First-principles data

Calculations on monoclinic NaTaOCl4 (No. 12) with MACE-MPA-0+D3(BJ) (machine-learned potential) yield a volume of 22.6 Å³ per atom. Calculations on MnAu2Ga (Fm-3m) with r2SCAN+rVV10 yield a density of states within about 0.4 eV of the Fermi level of 0.344 states/eV per atom, a spin polarisation near the Fermi level of -21.37 % and a largest spin moment on one atom of 4.228 μB. With r2SCAN+SOC, we obtain for the point defect Zn_{Pt} in cubic Ti6PtSn (No. 200) (1 of 4 replaced) a substitution energy of 2.09 eV. Calculations on a (10-10)-oriented rhombohedral Y2SiSe surface (No. 166) (4.7 Å thick film) with DFT-r2SCAN yield a mean distance to the nearest neighbour of 2.818 Å, a distance between the film's outermost nuclei of 3.918 Å and a shortest distance between two atoms of 2.756 Å. With DFT-PBEsol, we obtain for the point defect P_{Se} in tetragonal CuAl2Se4 (No. 111) (1 of 16 replaced) a density of states within about 0.4 eV of the Fermi level of 0.418 states/eV per atom. Calculations on the neutral point defect V_{Ga} in cubic Zr6AuGa (No. 200) (32 atoms per supercell, pure elements as reference) with PET-MAD-S 1.6 (machine-learned potential) yield a defect formation energy of 3.43 eV. Calculations on the neutral point defect W_{Mn} (site 4 of 4) in trigonal W3MoMn8 (No. 156) (36 atoms per supercell, pure elements as reference) with BEEF-vdW (remark: doubtful: it includes the strain energy of another functional's geometry) yield a defect formation energy of 1.44 eV. Calculations on tetragonal Sc2MoMn (No. 99) with r2SCAN+rVV10 (remark: doubtful: the reference from which the result counts may be unsound) yield an energy of formation of 0.12 eV per atom. With HSE12s+SOC, we obtain for Sr2Ca2MgIn3 (R3m) a calculated band gap of 0.00 eV. Calculations on hexagonal Ta3CrSe8 (No. 187) with DFT-HSE06 (remark: not the ground state) yield a density of states within about 0.4 eV of the Fermi level of 0.257 states/eV per atom, a spin polarisation near the Fermi level of 12.14 % and a largest spin moment on one atom of 3.095 μB. Calculations on trigonal Ta2VO6 (No. 162) with LDA+U yield a largest spin moment on one atom of 2.675 μB. With DFT-r2SCAN, we obtain for the point defect Sc_{Ti} in L12 TiPt3 (No. 221) (1 of 8 replaced) (remark: doubtful) a density of states within about 0.4 eV of the Fermi level of 0.479 states/eV per atom. With DFT-PBEsol, we obtain for the point defect Pt_{Zr} in polar orthorhombic zirconium oxide (1 of 16 replaced) a substitution energy of 9.65 eV. Calculations on the neutral point defect V_{Cu} in hexagonal Nb2Cu3Al (No. 194) (36 atoms per supercell, pure elements as reference) with DFT-HSE06 (remark: doubtful: it includes the strain energy of another functional's geometry) yield a defect formation energy of 1.68 eV. Calculations on orthorhombic K2V2H3FCl4 (No. 69) with DFT-PBEsol yield an energy of formation of -1.14 eV per atom. With PBEsol+DMFT, we obtain for Ti substituting for Ru in RuCuO4 (Pnc2) (1 in 4) a largest lasting moment of a d shell in the paramagnet of 0.469 μB and a largest instantaneous moment of a d shell of 1.806 μB.